First-principles data

r²SCAN run on Mg4IrRh3 in No. 166, neutral Ir-on-Mg antisite (next to 3 Ir and 5 Rh), 32-atom supercell finished: mean outward relaxation of the nearest neighbours around the defect = -0.048 Å, maximum host-atom displacement Δr_max = 0.077 Å
HSE06 run on Cd3ZnS4 in No. 38, neutral Zn-on-Cd antisite (site 1 of 2), 32-atom supercell finished: mean outward relaxation of the nearest neighbours around the defect = -0.148 Å, maximum host-atom displacement Δr_max = 0.155 Å
r²SCAN run on Ba2PdCuP2 in No. 187, neutral Ba vacancy defect, 24-atom supercell finished: mean outward relaxation of the nearest neighbours around the defect = -0.007 Å, maximum host-atom displacement Δr_max = 0.072 Å
r²SCAN run on Sr2ZrSnO6 in No. 12, neutral Sr vacancy defect, 30-atom supercell finished: mean outward relaxation of the nearest neighbours around the defect = 0.257 Å, maximum host-atom displacement Δr_max = 0.283 Å